- 4H-CGe, +2% (0001) biaxial strain, out-of-plane dimension fixed: HSE06 calculated band gap 3.0 eV